Computed values

| crystal | space group | system | functional | average nearest-neighbour interatomic distance [Å] | shortest bond length from Cl to its first coordination sphere [Å] | longest Cl–neighbour distance in the first coordination sphere [Å] |
|---|---|---|---|---|---|---|
| trigonal Na<sub>2</sub>PO<sub>8</sub>Cl | P3 | +3% uniaxial strain along [0001], other dimensions held | GGA-PBEsol | 1.621 | 1.455 | 1.455 |